wurtzite zinc oxide, defect pair of interstitial H and Sn on the Zn site, net spin moment: 1 μB for charge +2, 0 μB for charge +1 by r²SCAN + one-dimensional multiphonon theory with HSE06 coupling (remark: one charge is never the lowest (negative U); the pair isn't bound at some charges; from an extrapolated curve; near or past the s-wave limit, so it only shows fast capture; such values missed their lab check badly, and real capture can be far faster) → direct multiphonon capture cross-section at 300 K (electron capture at charge +2) 3.8e-13 cm²
β-silicon nitride, defect pair of Hf on the Si site and Ge on the Si site, net spin moment: 0 μB for charge 0, 1 μB for charge -1 by DD-r²SCAN + one-dimensional multiphonon theory with HSE06 coupling (remark: one charge is never the lowest (negative U); the pair isn't bound at some charges; such values missed their lab check badly, and real capture can be far faster) → direct multiphonon capture cross-section at 300 K (electron capture at charge 0) 7.8e-16 cm²
IGZO (P2/m), defect pair of W on the In site and Ga on the Zn site, cations ordered, In site, first shell of 6 O with mean distance 2.19 Å, m_tot = 1 μB at q = +3 and 2 μB at q = +2 by r²SCAN + one-dimensional multiphonon theory with HSE06 coupling (remark: the pair isn't bound at some charges; from an extrapolated curve; such values missed their lab check badly, and real capture can be far faster) → direct multiphonon capture cross-section at 300 K (electron capture at charge +3) 1.9e-14 cm²
α-quartz germanium dioxide (P3_121), N on the O site, net spin moment: 1 μB for charge 0, 0 μB for charge -1 by DD-r²SCAN + one-dimensional multiphonon theory with HSE06 coupling (remark: other routes probably dominate; such values missed their lab check badly, and real capture can be far faster) → direct multiphonon capture cross-section at 300 K (electron capture at charge 0) 5.9e-23 cm²